DFT results

Cr2NiAu3Pd2 (Fmmm) was studied in SevenNet-0 (machine-learned potential), where its volume equals 15.7 Å³/atom. Within DFT-r2SCAN, ScZrRuRh (F-43m) (remark: without LO-TO splitting) is found to have a highest zone-center phonon of 253 cm-1. NbRhGe (F-43m) was studied in LMBJ, where its electron effective mass equals 0.20 m_e. Within PBEsol+D4, Cs6OTe2 (P-3m1) is found to have a static dielectric constant of 11.3. TlZnF3 (Pm-3m) was studied in PET-MAD-S 1.6 (machine-learned potential), where its longitudinal speed of sound in a polycrystal equals 3.997 km/s, its transverse speed of sound in a polycrystal equals 2.033 km/s and its elastic Debye temperature equals 281.8 K. Within DFT-HSE06, BN (F-43m) (+2.25% shear strain between [110] and [001]) is found to have a lowest optical phonon at the zone centre (negative if imaginary) of 1051 cm⁻¹. BeHg3S2Se2 (Fmm2) was studied in GW (G₀W₀@HSE06), where its theoretical band gap equals 1.23 eV. Within HISS, MgPb2Sn2Se5 (R3m) is found to have a theoretical band gap of 0.38 eV. Within DFT (LDA), SiGe2P3 (P-1) is found to have a density of states within about 0.4 eV of the Fermi level of 0.088 states/eV per atom and an energy of mixing from SiP and GeP in the R-3m structure of 2.091 meV/atom. ordered Sn0.8Ge0.2Te (I4) was studied in DFT-PBEsol (remark: doubtful: the gap is so narrow that the bands may be inverted), where its electron effective mass equals 0.12 m_e. Within DFT (LDA), Re2FeSn3 (Cmmm) is found to have a magnetic moment of 0.34 μB/atom. BaZn3In (I4mm) was studied in DFT-r2SCAN, where its density equals 6.233 g/cm³, its mean distance to the nearest neighbour equals 2.827 Å, its lattice constant a equals 4.668 Å, its lattice constant c equals 10.96 Å and its mean distance from the Zn site to its first shell of neighbours equals 2.677 Å. Cs2Li2ZrSe4 (C222) was studied in r2SCAN+D3(BJ)-ATM, where its hole mass (harmonic mean over directions) equals 1.112 m_e. PCl2Br (P1) was studied in HSE06+D3(BJ), where its theoretical smallest direct gap equals 3.686 eV and its hole mass (harmonic mean over directions) equals 0.780 m_e. Sc3AuGa3Si2 (P-62m) was studied in DFT-PBEsol, where its volume equals 17.0 Å³/atom. BaIn2 (P63/mmc) was studied in HSEsol+SOC (remark: doubtful), where its density of states within about 0.4 eV of the Fermi level equals 0.096 states/eV per atom. C15 Laves phase BaPd2 was studied in OFR2, where its formation energy equals -0.62 eV/atom. GeSi10C (P3m1) (-2% biaxial strain in the (0001) plane) was studied in DFT-r2SCAN, where its lattice constant a equals 3.676 Å, its lattice constant c equals 18.60 Å, its density equals 2.788 g/cm³, its mean distance to the nearest neighbour equals 2.224 Å, its shortest distance from C to its first shell of neighbours equals 1.912 Å and its longest distance from C to its first shell of neighbours equals 1.912 Å. Within DFT-r2SCAN, ZrSe2 (P21/m) is found to have a volume of 23.6 Å³/atom. Within CHGNet 0.3.0 (machine-learned potential), ordered Sn0.25Si0.75 (R-3m) is found to have a lowest optical phonon at the zone centre (negative if imaginary) of 29.41 cm⁻¹. Heusler FeCo2In (Fm-3m) was studied in r2SCAN+rVV10, where its magnetic moment equals 1.38 μB/atom. Tl2CdZnF6 (P4/mmm) was studied in DFT-PBEsol (remark: doubtful), where its hole mass (harmonic mean over directions) equals 0.890 m_e. K2TiO3 (Imm2) was studied in PET-MAD-S 1.6 (machine-learned potential), where its bulk modulus equals 61 GPa. Within DFT-PBEsol, CoB2 (Pmmn) is found to have a density of 5.852 g/cm³, a mean distance to the nearest neighbour of 1.858 Å, a lattice constant a of 2.865 Å, a lattice constant b of 4.317 Å, a lattice constant c of 3.697 Å and a mean distance from the Co site to its 8 nearest neighbours of 2.051 Å.